Computed values

According to DFT-r2SCAN, trigonal In$_3$Al$_3$N$_2$As$_4$ in P3m1, #156 has a reflectance R at λ = 589 nm of 27.77 %, a refractive index n (λ = 589 nm) of 3.175, a k at 589 nm of 0.391, a refractive index n (λ = 193 nm) of 1.470 and a k at 193 nm of 2.450.